Simulation summary

LAK on r2SCAN geometries predicts that an O atom (bonded to 2 Ga and 1 Zn; 3.23 Å from the defect) at an O vacancy (charge 0; the missing O was bonded to 1 Ga and 3 Zn; nearest metals Zn at 1.5 Å, Ga at 2.2 Å, Zn at 2.4 Å, Zn at 2.6 Å and Ga at 3.1 Å) in a-InGaZnO (In:Ga:Zn = 1:3:6) (remark: such values missed their lab check; a learned potential made the glass; it may ionize in a larger cell) has a NQCC C_Q for ¹⁷O of 4.06 MHz.